Calculated properties

Formula & System & Theory & Remark & E$_{seg}$ at the most stable segregation site, relative to a substitutional site in bulk NiAl (negative if bound) [eV] \\
\hline
Sn substituting for Ni at the Σ3 (112)[1-10] symmetric tilt grain boundary in CsCl-type NiAl & one solute atom per 0.80 nm² & RPBE & not checked against measurements & -0.67 \\